Relaxed structures from a DFT study of a free-standing 0.93 nm diameter [110] nanowire of NbP (I41md); 20 atoms per repeat

They can include metastable forms, forms that only their symmetry keeps from distorting, and reference structures, such as a clean host or a free molecule. Many lattices were held, and may come from another functional.

A wire (10 Nb and 10 P atoms, spin-polarized), relaxed in r2SCAN:
20
Lattice="4.7377 0 0 0 19.2 0 0 -9.6 16.6277" pbc="T F F"
P 2.369 4.8 4.87
P 4.685 1.974 5.698
P 0.053 7.626 5.698
Nb 0 4.8 5.934
Nb 2.3 2.616 5.973
Nb 2.438 6.984 5.973
P 3.589 1.209 7.678
P 1.149 8.391 7.678
P 1.135 3.741 7.86
P 3.603 5.859 7.86
Nb 1.121 1.48 8.692
Nb 3.617 8.12 8.692
Nb 3.465 3.545 8.812
Nb 1.272 6.055 8.812
P 2.5 2.11 10.928
P 2.238 7.49 10.928
Nb 0.135 2.407 11.007
P 0 4.8 10.974
Nb 4.602 7.193 11.007
Nb 2.369 4.8 11.201
